Q: What does r²SCAN+rVV10 give for the reaction Si-O + H2O → Si-OH + H-O of one molecule with one Si-O bond in amorphous SiO2 (at one 1.63 Å bond picked for a low transition state, with the attacked Si bonded to 4 O, and the leaving O to 2 Si at an angle of 117° to the bond, with the molecule beside it, before it reacts) (remark: a learned potential made the glass)?
A: The r(Si_attacked–O_leaving) is 1.63 angstrom, the distance from the molecule-derived O to the attacked Si site is 3.79 angstrom, the distance d(O–H) between the molecule's O and the H being transferred is 0.97 angstrom and the distance d(O–H) between the leaving and transferred atoms is 2.43 angstrom.

Task: estimate the r²SCAN+rVV10 result for the reaction Si-O + H2 → Si-H + H-O of one molecule with one Si-O bond in amorphous organosilicate dielectric (SiCOH) averaging 0.67 methyl groups per silicon atom (simulated as Si27C18O45H54) (for a single Si–O bond of 1.64 Å chosen as representative, the attacked Si having 3 O and 1 C nearest neighbours and the leaving O having 2 Si subtending 138°, molecule adjacent prior to reaction) (remark: the glass is a bond-switching model).
Answer: r(Si_attacked–O_leaving) 1.64 angstrom, Si(attacked)–H(attacking, from the molecule) distance 3.72 angstrom, internuclear distance r between the attacking and transferred H atoms of the molecule 0.74 angstrom and distance d(O–H) between the leaving and transferred atoms 3.22 angstrom

Q: What does r²SCAN+rVV10 give for the reaction Si-O + NH3 → Si-NH2 + H-O of one molecule with one Si-O bond in organosilicate glass (SiCOH) with one methyl group to three Si (modelled as Si30C10O55H30) (at one 1.62 Å bond picked for a low transition state, with the attacked Si bonded to 4 O, and the leaving O to 2 Si at an angle of 122° to the bond, with the molecule beside it, before it reacts) (remark: the glass is a bond-switching model; the starting state may be no true minimum)?
A: The r(Si_attacked–O_leaving) is 1.62 angstrom, the distance from the molecule-derived N to the attacked Si site is 5.08 angstrom, the distance d(N–H) between the molecule's N and the H being transferred is 1.02 angstrom and the distance d(O–H) between the leaving and transferred atoms is 4.27 angstrom.

Q: What does r²SCAN+rVV10 give for the reaction Si-O + HF → Si-F + H-O of one molecule with one Si-O bond in organosilicate glass (SiCOH) with CH2 as a quarter of its bridges (modelled as Si32C16O48H32) (at one 1.62 Å bond picked for a low product, with the attacked Si bonded to 4 O, and the leaving O to 2 Si at an angle of 162° to the bond, with the molecule beside it, before it reacts) (remark: the glass is a bond-switching model)?
A: The r(Si_attacked–O_leaving) is 1.62 angstrom, the distance from the molecule-derived F to the attacked Si site is 3.07 angstrom, the distance d(F–H) between the molecule's F and the H being transferred is 0.95 angstrom and the distance d(O–H) between the leaving and transferred atoms is 3.54 angstrom.